amorphous SiO_x (x = 1.5) in a supercell of composition Si44O66, reaction Si-O + HCl → Si-Cl + H-O of one molecule with one Si-O bond, at one 1.63 Å bond picked as typical, with the attacked Si bonded to 3 O and 1 Si, and the leaving O to 2 Si at an angle of 146° to the bond, with the molecule beside it, before it reacts by r2SCAN+rVV10 (remark: the glass is a bond-switching model) => Si–O distance for the scissile bond (attacked to departing atom) 1.64 Å, d(Si–Cl) between the attacked atom and the Cl from the molecule 3.25 Å, r(Cl_mol···H_transferred) 1.30 Å, r(leaving O···transferred H) 3.67 Å
CaMgSi2O6 (amorphous), reaction Si-O + HF → Si-F + H-O of one molecule with one Si-O bond, at one 1.6 Å bond picked as typical, with the attacked Si bonded to 4 O, and the leaving O to 1 Si, 1 Mg and 1 Ca at angles of 118° and 144° to the bond, in the product by r2SCAN+rVV10 (remark: a learned potential made the glass; other bonds change too; the molecule splits at another bond first) => Si–O distance for the scissile bond (attacked to departing atom) 3.18 Å, d(Si–F) between the attacked atom and the F from the molecule 1.64 Å, r(F_mol···H_transferred) 1.64 Å, r(leaving O···transferred H) 0.96 Å
Si36O75H6 model of amorphous SiO2 with a 1:6 OH-to-Si ratio, reaction Si-O + HBr → Si-Br + H-O of one molecule with one Si-O bond, in the transition-state structure for one 1.63 Å bond of the attacked SiO4 unit, selected for a low-energy TS, the leaving O bridging 2 Si at an angle of 136° by r2SCAN+rVV10 (remark: the glass is a bond-switching model) => Si–O distance for the scissile bond (attacked to departing atom) 1.78 Å, d(Si–Br) between the attacked atom and the Br from the molecule 2.82 Å, r(Br_mol···H_transferred) 1.81 Å, r(leaving O···transferred H) 1.09 Å
densified glassy SiO2, reaction Si-O + H2 → Si-H + H-O of one molecule with one Si-O bond, initial state with the molecule next to one representative site: d(Si–O) = 1.63 Å, ∠Si–O–Si = 131°, attacked Si neighbors 4 O, leaving O neighbors 2 Si by r2SCAN+rVV10 (remark: the glass is a bond-switching model) => Si–O distance for the scissile bond (attacked to departing atom) 1.63 Å, separation between the Si under attack and the incoming molecule's attacking H 5.01 Å, distance between the attacking H of the molecule and the transferred H 0.74 Å, r(leaving O···transferred H) 5.50 Å
amorphous La2Si2O7, reaction Si-O + H2 → Si-H + H-O of one molecule with one Si-O bond, at one 1.61 Å bond picked as typical, with the attacked Si bonded to 4 O, and the leaving O to 1 Si and 2 La at angles of 100° and 143° to the bond, in the product by r2SCAN+rVV10 (remark: a learned potential made the glass; other bonds change too; the attacked bond doesn't fully break) => Si–O distance for the scissile bond (attacked to departing atom) 1.73 Å, separation between the Si under attack and the incoming molecule's attacking H 1.50 Å, distance between the attacking H of the molecule and the transferred H 3.23 Å, r(leaving O···transferred H) 1.04 Å
MgSiO3 (amorphous), reaction Si-O + HBr → Si-Br + H-O of one molecule with one Si-O bond, product end of the path, representative 1.61 Å Si–O bond, Si with 4 O, departing O with 1 Si and 2 Mg at 112° and 125° to the bond by r2SCAN+rVV10 (remark: a learned potential made the glass; other bonds change too; the molecule splits at another bond first) => Si–O distance for the scissile bond (attacked to departing atom) 4.45 Å, d(Si–Br) between the attacked atom and the Br from the molecule 2.20 Å, r(Br_mol···H_transferred) 6.09 Å, r(leaving O···transferred H) 0.97 Å
amorphous SiO_x (x = 1.75) in a supercell of composition Si40O70, reaction Si-O + HBr → Si-Br + H-O of one molecule with one Si-O bond, at one 1.63 Å bond picked for a low transition state, with the attacked Si bonded to 3 O and 1 Si, and the leaving O to 2 Si at an angle of 129° to the bond, in the product by r2SCAN+rVV10 (remark: the glass is a bond-switching model) => Si–O distance for the scissile bond (attacked to departing atom) 2.47 Å, d(Si–Br) between the attacked atom and the Br from the molecule 2.25 Å, r(Br_mol···H_transferred) 3.23 Å, r(leaving O···transferred H) 0.98 Å
amorphous Zn2SiO4, reaction Si-O + CH3OH → Si-OCH3 + H-O of one molecule with one Si-O bond, at one 1.66 Å bond picked as typical, with the attacked Si bonded to 4 O, and the leaving O to 2 Si and 1 Zn at angles of 120° and 121° to the bond, with the molecule beside it, before it reacts by r2SCAN+rVV10 (remark: a learned potential made the glass; other bonds change too) => Si–O distance for the scissile bond (attacked to departing atom) 1.66 Å, d(Si–O) between the attacked atom and the O from the molecule 3.65 Å, r(O_mol···H_transferred) 0.98 Å, r(leaving O···transferred H) 3.57 Å
borophosphosilicate glass with three B and two P to 14 Si (modelled as Si28B6P4O75), reaction Si-O + HCl → Si-Cl + H-O of one molecule with one Si-O bond, at one 1.62 Å bond picked for a low transition state, with the attacked Si bonded to 4 O, and the leaving O to 2 Si at an angle of 137° to the bond, with the molecule beside it, before it reacts by r2SCAN+rVV10 (remark: the glass is a bond-switching model) => Si–O distance for the scissile bond (attacked to departing atom) 1.62 Å, d(Si–Cl) between the attacked atom and the Cl from the molecule 4.33 Å, r(Cl_mol···H_transferred) 1.33 Å, r(leaving O···transferred H) 4.06 Å
borosilicate glass (Si30B8O72 model, Si:B = 15:4), reaction Si-O + HCl → Si-Cl + H-O of one molecule with one Si-O bond, in the final state of the reaction at Si in 4-fold O coordination, cleaving a typical 1.62 Å bond to O that linked 2 Si at an angle of 151° by r2SCAN+rVV10 (remark: the glass is a bond-switching model) => Si–O distance for the scissile bond (attacked to departing atom) 3.03 Å, d(Si–Cl) between the attacked atom and the Cl from the molecule 2.03 Å, r(Cl_mol···H_transferred) 2.58 Å, r(leaving O···transferred H) 0.97 Å
Hf2Si2O5N2 (amorphous), reaction Si-O + HBr → Si-Br + H-O of one molecule with one Si-O bond, in the cleavage product of an individual 1.64 Å Si–O bond chosen for a low-lying transition state, target Si bearing 4 O, departing O shared by 2 Si, bridging angle 135° by r2SCAN+rVV10 (remark: a learned potential made the glass; other bonds change too; the molecule splits at another bond first) => Si–O distance for the scissile bond (attacked to departing atom) 3.65 Å, d(Si–Br) between the attacked atom and the Br from the molecule 2.33 Å, r(Br_mol···H_transferred) 2.19 Å, r(leaving O···transferred H) 0.98 Å